Calculated properties

We ran SevenNet-0 (machine-learned potential) on C₂SiW (space group #26) and found that its bulk modulus is 213 GPa.